First-principles data

formula, case, functional, remark, result
SiO2 in the amorphous state, "one CO molecule, at one cell's lowest site, centred 3.34 Å from the nearest atom of the undisturbed glass, closest contact C to O 3.23 Å, at rest", r²SCAN+rVV10, a learned potential made the glass, net charge of the molecule from Bader analysis 0.00 e; intramolecular bond distance 1.137 Å; Δr_max of the host atoms 0.03 Å; ΔE_strain of the amorphous host 0.00 eV
hydrogenated a-SiCN containing 39 atom % H (Si36N22C28H54 supercell), "one H2O molecule, at one cell's bottleneck, centred 2.03 Å from the nearest atom of the undisturbed glass, closest contact H to H 1.46 Å, at the transition state", r²SCAN+rVV10, "the glass is a bond-switching model; for the intact gas, which may also react with the glass", net charge of the molecule from Bader analysis -0.04 e; longest intramolecular bond length 0.975 Å; Δr_max of the host atoms 0.42 Å; ΔE_strain of the amorphous host 0.12 eV
"P-doped silica glass (PSG, atomic P/Si = 1/8, Si32P4O74 supercell)", "one NH3 molecule, at one cell's lowest site, centred 2.26 Å from the nearest atom of the undisturbed glass, closest contact N to Si 2.00 Å, at rest", r²SCAN+rVV10, the glass is a bond-switching model, net charge of the molecule from Bader analysis 0.07 e; longest intramolecular bond length 1.023 Å; Δr_max of the host atoms 0.39 Å; ΔE_strain of the amorphous host 1.19 eV
amorphous hydrogenated silicon with 10 at.% hydrogen content (simulated as H12Si108), "one NH3 molecule, at one cell's bottleneck, centred 1.72 Å from the nearest atom of the undisturbed glass, closest contact H to H 1.70 Å, at the transition state", r²SCAN+rVV10, "a learned potential made the glass; for the intact gas, which may also react with the glass; what the saddle joins is unconfirmed; a lower path may be missing; the top is approximate, as no saddle converged", net charge of the molecule from Bader analysis -0.07 e; longest intramolecular bond length 1.018 Å; Δr_max of the host atoms 0.77 Å; ΔE_strain of the amorphous host 0.61 eV
organosilicate glass (SiCOH) with CH3/Si = 2/3 (Si27C18O45H54 model), "one NO molecule, at one cell's bottleneck, centred 1.68 Å from the nearest atom of the undisturbed glass, closest contact N to H 2.51 Å, at the transition state", r²SCAN+rVV10, "the glass is a bond-switching model; the search can miss sites where the gas takes an electron or reacts; one of the path's saddles is unconfirmed, so the barrier may be too low; the top is approximate, as no saddle converged", net charge of the molecule from Bader analysis -0.02 e; molecular spin moment ratio μ_mol/μ_free 0.99; intramolecular bond distance 1.165 Å; Δr_max of the host atoms 1.38 Å; ΔE_strain of the amorphous host 0.10 eV
organosilicate glass (SiCOH) with CH2 as a quarter of its bridges (modelled as Si32C16O48H32), "one HF molecule, at one cell's lowest site, centred 2.38 Å from the nearest atom of the undisturbed glass, closest contact H to O 1.61 Å, at rest", r²SCAN+rVV10, the glass is a bond-switching model, net charge of the molecule from Bader analysis -0.06 e; intramolecular bond distance 0.963 Å; Δr_max of the host atoms 0.07 Å; ΔE_strain of the amorphous host 0.07 eV
OSG (SiCOH) with one methyl group per three Si atoms (modeled as Si30C10O55H30), "one CH4 molecule, at one cell's bottleneck, centred 1.74 Å from the nearest atom of the undisturbed glass, closest contact H to H 2.02 Å, at the transition state", r²SCAN+rVV10, the glass is a bond-switching model, net charge of the molecule from Bader analysis 0.00 e; longest intramolecular bond length 1.092 Å; Δr_max of the host atoms 1.14 Å; ΔE_strain of the amorphous host 0.16 eV
borophosphosilicate glass with three B and two P to 14 Si (modelled as Si28B6P4O75), "one H2 molecule, at one cell's bottleneck, in a ring of 4 Si, 1 B, 2 P and 7 O atoms, centred 1.96 Å from the nearest atom of the undisturbed glass, closest contact H to O 2.35 Å, at the transition state", r²SCAN+rVV10, the glass is a bond-switching model, net charge of the molecule from Bader analysis 0.01 e; intramolecular bond distance 0.737 Å; Δr_max of the host atoms 0.46 Å; ΔE_strain of the amorphous host 0.23 eV
methylated silica glass (SiCOH) with equal numbers of methyl groups and Si atoms (simulation cell Si22C22O33H66), "one CO molecule, at one cell's bottleneck, centred 1.75 Å from the nearest atom of the undisturbed glass, closest contact C to H 2.43 Å, at the transition state", r²SCAN+rVV10, "the glass is a bond-switching model; what the saddle joins is unconfirmed; the top is approximate, as no saddle converged", net charge of the molecule from Bader analysis -0.02 e; intramolecular bond distance 1.136 Å; Δr_max of the host atoms 1.00 Å; ΔE_strain of the amorphous host 0.11 eV